Calculated properties

Ba3Sb2O6 [C2/m]
functional: r²SCAN
n(Ba 5p) per atom summed over filled states: 5.9
occupied Ba 5p band center relative to the valence band maximum: -13.28 eV
n(Sb 5s) per atom summed over filled states: 1.4
occupied Sb 5s band center relative to the valence band maximum: -7.23 eV
n(Sb 5p) per atom summed over filled states: 1.6
occupied Sb 5p band center relative to the valence band maximum: -4.60 eV

LaRhAu2 [C2/c]
functional: r²SCAN
n(La 5d) per atom summed over filled states: 2.1
centroid of the occupied La 5d PDOS (EF = 0): -2.92 eV
n(La 4f) per atom summed over filled states: 0.2
centroid of the occupied La 4f PDOS (EF = 0): -2.19 eV
n(Rh 4d) per atom summed over filled states: 8.4
centroid of the occupied Rh 4d PDOS (EF = 0): -2.06 eV

La3NiC4 [C2/m]
functional: r²SCAN
n(La 5d) per atom summed over filled states: 2.0
centroid of the occupied La 5d PDOS (EF = 0): -2.75 eV
n(La 4f) per atom summed over filled states: 0.2
centroid of the occupied La 4f PDOS (EF = 0): -2.36 eV
n(Ni 3d) per atom summed over filled states: 8.7
centroid of the occupied Ni 3d PDOS (EF = 0): -3.01 eV

BaFe3As3 [P21/m]
functional: r²SCAN
n(Ba 5p) per atom summed over filled states: 6.0
centroid of the occupied Ba 5p PDOS (EF = 0): -13.88 eV
n(Fe 3d) per atom summed over filled states: 6.7
centroid of the occupied Fe 3d PDOS (EF = 0): -2.92 eV
n(As 4s) per atom summed over filled states: 1.8
centroid of the occupied As 4s PDOS (EF = 0): -11.19 eV

Ni6SnSi [P4/mmm]
functional: r²SCAN
n(Ni 3d) per atom summed over filled states: 8.9
centroid of the occupied Ni 3d PDOS (EF = 0): -1.98 eV
n(Sn 5s) per atom summed over filled states: 1.5
centroid of the occupied Sn 5s PDOS (EF = 0): -8.59 eV
n(Sn 5p) per atom summed over filled states: 2.9
centroid of the occupied Sn 5p PDOS (EF = 0): -4.69 eV

Y2ScRu5B2 [P4/mbm]
functional: r²SCAN
n(B 2p) per atom summed over filled states: 2.3
centroid of the occupied B 2p PDOS (EF = 0): -3.60 eV

sodium iron double molybdate [C2/c]
functional: r²SCAN+U
n(Fe 3d) per atom summed over filled states: 5.6
occupied Fe 3d band center relative to the valence band maximum: -5.49 eV
n(Mo 4d) per atom summed over filled states: 3.4
occupied Mo 4d band center relative to the valence band maximum: -3.63 eV
n(O 2p) per atom summed over filled states: 4.8
occupied O 2p band center relative to the valence band maximum: -2.07 eV

LuPd2Si2 [I4/mmm]
functional: r²SCAN
n(Lu 5d) per atom summed over filled states: 2.1
centroid of the occupied Lu 5d PDOS (EF = 0): -2.99 eV
n(Lu 4f) per atom summed over filled states: 14
centroid of the occupied Lu 4f PDOS (EF = 0): -5.22 eV
n(Pd 4d) per atom summed over filled states: 9.3
centroid of the occupied Pd 4d PDOS (EF = 0): -4.08 eV